Calculated properties

Calculations on Ca on Al's site in wurtzite AlN [P63mc] (charge 0, spin 1/2, about Cs symmetry, nucleus: Ca with 5 N at 2.18 to 2.91 Å, part of the defect, 2.22 Å from the atom with the most spin) with DD-PBE0 on HSE06 geometries yield a calcium-43 NQCC of -4.01 MHz and an integrated spin magnetization in the atom's Voronoi volume of 0.047 electrons.

Calculations on Ca on Al's site in α-Al2O3 [R-3c] (charge 0, spin 1/2, about C1 symmetry, nucleus: Ca with 6 O at 2.08 to 2.31 Å, part of the defect, 2.15 Å from the atom with the most spin) with PBEsol on HSE06 geometries yield a calcium-43 NQCC of -4.82 MHz and an integrated spin magnetization in the atom's Voronoi volume of 0.015 electrons.